First-principles data

formula & case & functional & remark & result \\
\hline
monoclinic HfO2(001) fluorinated with 7.6 bridging F/nm² & recoil ejection of HfF2 from the surface, kick along the outward normal to the entire HfF2 group with the ligands it shares with neighbours, 4 Hf–O and 2 F–Hf surface bonds, Hf 1.13 Å beneath the top atom, cell area 1.06 nm², 0 K & r2SCAN & - & pre-recoil average Bader net charge of the oxygen atoms bonded to it -1.28 e \\
Ti in place of one N atom 2.1 Å below the TiN(100) surface & Ti relaxes off the site & r2SCAN+rVV10 on rescaled rev-vdW-DF2 geometries & the same calculation in rev-vdW-DF2 missed its lab check on pure metals; metastable, as a structure with a displaced host atom lies over 1 eV lower & substitution energy of Ti for N, Ti from solid Ti, N returned to gaseous NH3 minus 3/2 H2 9.58 eV \\